Task: estimate the HSE06 on r²SCAN geometries result for a Zn atom (bonded to 4 O; 3.48 Å from the defect) at interstitial H (charge -1; as H on metal; nearest metals Zn at 1.7 Å, Zn at 1.8 Å, Ga at 3.0 Å, Ga at 3.0 Å and Zn at 3.2 Å) in amorphous form of InGaZnO<sub>4</sub> (remark: such values missed their lab check; a learned potential made the glass; usually not the lowest form at this charge).
Answer: ⁶⁷Zn NQCC (C_Q) -19.8 MHz